crystal, space group, functional, remark, result
HfPuRb2Te4, P2/m, r2SCAN+rVV10, -, calculated energy gap 0.00 eV
V2Rb3Cl2F5, I4/mmm, r2SCAN+U, -, main component Vzz of the EFG tensor at V -1.33 ×10²¹ V/m²; vanadium electric field gradient (EFG) asymmetry parameter 0.00; abs(CQ) for V 1.68 MHz; V NQR frequency ν_NQR (highest line) 0.359 MHz; main component Vzz of the EFG tensor at Cl 6.45 ×10²¹ V/m²; chlorine electric field gradient (EFG) asymmetry parameter 0.00
Zn5Pt6Mg, Immm, r2SCAN, -, reflectivity for light of wavelength 450 nm 52 %; reflectivity for light of wavelength 550 nm 57 %; reflectivity for light of wavelength 633 nm 60 %; reflectivity for light of wavelength 650 nm 60 %
InScBr4, C2/m, r2SCAN+rVV10, -, E_above_hull 50 meV per atom; crystal binding energy relative to isolated atoms 3.63 eV per atom; ρ 4.21 g/cm3
C6H16Ag2Br4N2, P2_1/c, r2SCAN+rVV10 shifted to the HSE06 gap, -, direct absorption edge (α = 1 μm⁻¹) 4.16 eV; calculated absorption onset energy minus bandgap 0.10 eV; direct absorption edge (α = 10 μm⁻¹) 4.53 eV; α_dir(589 nm) 0.00 per μm; ideal PCE at 0.5 μm absorber thickness (direct transitions only) 0.0 %
NiMg14Y, Amm2, r2SCAN, -, mean atoms-in-molecules (AIM) charge on Y 1.08 e; mean atoms-in-molecules (AIM) charge on Ni -4.31 e
Al4Cu4Sr3, I-43m, r2SCAN, elastically unstable, ρ 4.36 g/cm3
Au2EuSi2, I4/mmm, r2SCAN, -, imaginary part of the dielectric constant due to interband transitions at 0.5 eV 82; imaginary part of the dielectric constant due to interband transitions at 0.75 eV 42; imaginary part of the dielectric constant due to interband transitions at 1 eV 24; imaginary part of the dielectric constant due to interband transitions at 1.25 eV 16; imaginary part of the dielectric constant due to interband transitions at 1.5 eV 13; imaginary part of the dielectric constant due to interband transitions at 2 eV 13
Nb3Ba4O10, I4/mmm, r2SCAN, -, Ba 5d projected DOS at the Fermi level (states/eV per Ba atom) 0.099; Nb 4d projected DOS at the Fermi level (states/eV per Nb atom) 1.08; O 2p projected DOS at the Fermi level (states/eV per O atom) 0.061
Ti2NbAl3, Cmmm, r2SCAN, -, shear modulus 76.4 GPa; Young's modulus 192 GPa; Poisson ratio 0.26; ρ 4.60 g/cm3; bulk modulus under hydrostatic loading 132 GPa; universal elastic anisotropy (AU) 1.9
Ir7Y3B2, R-3m, r2SCAN, -, Y 4d projected DOS at the Fermi level (states/eV per Y atom) 0.60; Ir 5d projected DOS at the Fermi level (states/eV per Ir atom) 0.91; B 2p projected DOS at the Fermi level (states/eV per B atom) 0.36
C16H20O3, P-1, r2SCAN+rVV10, -, me* (24° from [11−1]) 3.8 m0; me* (6° from [1−11]) 5.2 m0
In3Pt3Sr, Pmmn, r2SCAN, -, Sr 4d projected DOS at the Fermi level (states/eV per Sr atom) 0.32; Pt 5d projected DOS at the Fermi level (states/eV per Pt atom) 0.30; In 5s projected DOS at the Fermi level (states/eV per In atom) 0.092; In 5p projected DOS at the Fermi level (states/eV per In atom) 0.45
AuMgCa, P-62m, r2SCAN, -, DOS(EF) (with SOC) 0.51 per eV per atom
Cu5Pd4Si, P-1, r2SCAN, -, atomic volume 12.9 Å^3/atom
PtSe, P4_2/mmc, HSE06, -, calculated lowest direct bandgap 1.26 eV; calculated Eg (with SOC) 1.07 eV; calculated minimum direct band gap with spin-orbit coupling 1.19 eV